Computed values

We ran r²SCAN+rVV10 on amorphous Zr57Al32Nb11 oxide (remark: a learned potential made the glass) and found that its density is 4.876 g/cm³, its Young's modulus is 141 GPa, its average coordination number of the cations is 5.94, its average bond length is 2.042 angstrom and its energy of formation is -3.43 eV per atom.
When a-AlSiOxNy (Al:Si = 50:50, O:N = 70:30) is calculated with r²SCAN+rVV10 (remark: a learned potential made the glass), the density is 2.893 g/cm³, the Young's modulus is 143 GPa, the average coordination number of the cations is 4.18, the average bond length is 1.755 angstrom and the energy of formation is -2.44 eV per atom.
When a-Ge0.23Sb0.31P0.07Se0.39 is calculated with r²SCAN+rVV10 (remark: a learned potential made the glass), the density is 5.182 g/cm³, the Young's modulus is 29.4 GPa, the ⟨CN⟩ is 2.95, the average bond length is 2.589 angstrom and the energy of formation is -0.0515 eV per atom.
We ran r²SCAN+rVV10 on a-Si0.78K0.22O1.67 (remark: a learned potential made the glass) and found that its density is 2.245 g/cm³, its Young's modulus is 45.0 GPa, its average coordination number of the cations is 4.51, its average bond length is 2.011 angstrom and its energy of formation is -2.89 eV per atom.
We ran r²SCAN+rVV10 on amorphous In89Sn11 oxide (remark: a learned potential made the glass) and found that its density is 6.805 g/cm³, its Young's modulus is 107 GPa, its average coordination number of the cations is 5.63, its average bond length is 2.147 angstrom and its energy of formation is -1.78 eV per atom.
We ran r²SCAN+rVV10 on amorphous Zr61La24Hf15 oxide (remark: a learned potential made the glass) and found that its density is 6.308 g/cm³, its Young's modulus is 124 GPa, its average coordination number of the cations is 6.66, its average bond length is 2.234 angstrom and its energy of formation is -3.71 eV per atom.
When a-Fe0.45Co0.44B0.11 is calculated with r2SCAN (remark: a learned potential made the glass), the density is 8.010 g/cm³, the ⟨CN⟩ is 12.5, the average bond length is 2.494 angstrom and the energy of formation is 0.0374 eV per atom.
We ran r2SCAN on a-Co0.69Mo0.06B0.05P0.2 (remark: a learned potential made the glass) and found that its density is 8.096 g/cm³, its ⟨CN⟩ is 11.8, its average bond length is 2.468 angstrom and its energy of formation is -0.111 eV per atom.
When a-Sc0.38Hf0.33La0.29O1.665 is calculated with r²SCAN+rVV10 (remark: a learned potential made the glass), the density is 6.555 g/cm³, the Young's modulus is 117 GPa, the average coordination number of the cations is 6.31, the average bond length is 2.232 angstrom and the energy of formation is -3.76 eV per atom.
When a-Ge0.07W0.05Te0.88O2.05 is calculated with r²SCAN+rVV10 (remark: a learned potential made the glass), the density is 5.558 g/cm³, the Young's modulus is 42.8 GPa, the average coordination number of the cations is 4.14, the average bond length is 1.949 angstrom and the energy of formation is -1.20 eV per atom.
We ran r²SCAN+rVV10 on amorphous Si86Mg14 oxide (remark: a learned potential made the glass) and found that its density is 2.323 g/cm³, its Young's modulus is 68.2 GPa, its average coordination number of the cations is 4.06, its average bond length is 1.681 angstrom and its energy of formation is -2.95 eV per atom.
When a-Al0.54Y0.32Sr0.14O1.43 is calculated with r²SCAN+rVV10 (remark: a learned potential made the glass), the density is 3.971 g/cm³, the Young's modulus is 105 GPa, the average coordination number of the cations is 5.29, the average bond length is 2.129 angstrom and the energy of formation is -3.44 eV per atom.
When a-HfAlOxNy (Hf:Al = 90:10, O:N = 67:33) is calculated with r²SCAN+rVV10 (remark: a learned potential made the glass), the density is 9.445 g/cm³, the Young's modulus is 172 GPa, the average coordination number of the cations is 5.89, the average bond length is 2.108 angstrom and the energy of formation is -2.99 eV per atom.
When amorphous Ta62Cu23Ir8Pt7 is calculated with r2SCAN (remark: a learned potential made the glass), the density is 15.72 g/cm³, the ⟨CN⟩ is 12.5, the average bond length is 2.866 angstrom and the energy of formation is -0.0525 eV per atom.
We ran r²SCAN+rVV10 on a-Ge0.5Si0.14Se0.36 (remark: a learned potential made the glass) and found that its density is 4.521 g/cm³, its Young's modulus is 46.9 GPa, its ⟨CN⟩ is 3.29, its average bond length is 2.437 angstrom and its energy of formation is -0.0548 eV per atom.
We ran r²SCAN+rVV10 on amorphous Al40Hf33Sc27 oxide (remark: a learned potential made the glass) and found that its density is 5.893 g/cm³, its Young's modulus is 152 GPa, its average coordination number of the cations is 5.62, its average bond length is 2.016 angstrom and its energy of formation is -3.56 eV per atom.
When amorphous Zr72Sc22Al6 oxide is calculated with r²SCAN+rVV10 (remark: a learned potential made the glass), the density is 5.159 g/cm³, the Young's modulus is 134 GPa, the average coordination number of the cations is 6.37, the average bond length is 2.116 angstrom and the energy of formation is -3.67 eV per atom.
We ran r2SCAN on a-Fe0.61W0.05B0.34 (remark: a learned potential made the glass) and found that its density is 8.002 g/cm³, its ⟨CN⟩ is 11.8, its average bond length is 2.400 angstrom and its energy of formation is -0.0216 eV per atom.
When amorphous Ge24As18Te58 is calculated with r²SCAN+rVV10 (remark: a learned potential made the glass), the density is 5.312 g/cm³, the Young's modulus is 22.5 GPa, the ⟨CN⟩ is 2.70, the average bond length is 2.636 angstrom and the energy of formation is 0.0740 eV per atom.
We ran r²SCAN+rVV10 on a-Si0.64Al0.25P0.11O1.93 (remark: a learned potential made the glass) and found that its density is 2.312 g/cm³, its Young's modulus is 71.3 GPa, its average coordination number of the cations is 4.02, its average bond length is 1.641 angstrom and its energy of formation is -2.94 eV per atom.
We ran r²SCAN+rVV10 on amorphous Ta50Hf40Zr10 oxide (remark: a learned potential made the glass) and found that its density is 8.197 g/cm³, its Young's modulus is 112 GPa, its average coordination number of the cations is 6.16, its average bond length is 2.052 angstrom and its energy of formation is -3.34 eV per atom.
When a-HfSiZrOxNy (Hf:Si:Zr = 58:30:12, O:N = 57:43) is calculated with r²SCAN+rVV10 (remark: a learned potential made the glass), the density is 7.612 g/cm³, the Young's modulus is 154 GPa, the average coordination number of the cations is 5.50, the average bond length is 2.046 angstrom and the energy of formation is -2.60 eV per atom.
We ran r2SCAN on a-Co0.77Ta0.05B0.18 (remark: a learned potential made the glass) and found that its density is 9.171 g/cm³, its ⟨CN⟩ is 12.3, its average bond length is 2.437 angstrom and its energy of formation is 0.0227 eV per atom.
When a-Ti0.51Al0.27Nb0.22O1.975 is calculated with r²SCAN+rVV10 (remark: a learned potential made the glass), the density is 4.023 g/cm³, the Young's modulus is 122 GPa, the average coordination number of the cations is 5.41, the average bond length is 1.921 angstrom and the energy of formation is -3.16 eV per atom.
When a-In0.51Zn0.4Zr0.09O1.345 is calculated with r²SCAN+rVV10 (remark: a learned potential made the glass), the density is 6.320 g/cm³, the Young's modulus is 106 GPa, the average coordination number of the cations is 5.11, the average bond length is 2.102 angstrom and the energy of formation is -1.90 eV per atom.
When a-Zn0.74Sn0.2Ga0.06O1.23 is calculated with r²SCAN+rVV10 (remark: a learned potential made the glass), the density is 5.835 g/cm³, the Young's modulus is 99.1 GPa, the average coordination number of the cations is 4.54, the average bond length is 1.999 angstrom and the energy of formation is -1.63 eV per atom.
We ran a learned potential on amorphous Si57La36Ti7 oxide and found that its density is 3.912 g/cm³, its atomic number density ρ0 is 67.47 atoms/nm³ and its average coordination number of the cations is 5.212.
We ran r²SCAN+rVV10 on a-SiAlYOxNy (Si:Al:Y = 50:32:18, O:N = 53:47) (remark: a learned potential made the glass) and found that its density is 3.393 g/cm³, its Young's modulus is 154 GPa, its average coordination number of the cations is 4.51, its average bond length is 1.911 angstrom and its energy of formation is -2.27 eV per atom.
We ran r²SCAN+rVV10 on a-Zn0.53Ga0.4In0.07O1.24 (remark: a learned potential made the glass) and found that its density is 5.453 g/cm³, its Young's modulus is 98.9 GPa, its average coordination number of the cations is 4.38, its average bond length is 1.956 angstrom and its energy of formation is -1.77 eV per atom.
When amorphous Si76B24 oxynitride with 12% N is calculated with r²SCAN+rVV10 (remark: a learned potential made the glass), the density is 2.182 g/cm³, the Young's modulus is 68.6 GPa, the average coordination number of the cations is 3.74, the average bond length is 1.591 angstrom and the energy of formation is -2.59 eV per atom.
We ran r²SCAN+rVV10 on amorphous Si62Al22B16 oxynitride with 62% N (remark: a learned potential made the glass) and found that its density is 2.820 g/cm³, its Young's modulus is 180 GPa, its average coordination number of the cations is 3.88, its average bond length is 1.707 angstrom and its energy of formation is -1.72 eV per atom.
We ran r2SCAN on amorphous Fe77P16Ta7 (remark: a learned potential made the glass) and found that its density is 8.192 g/cm³, its ⟨CN⟩ is 12.5, its average bond length is 2.597 angstrom and its energy of formation is -0.0873 eV per atom.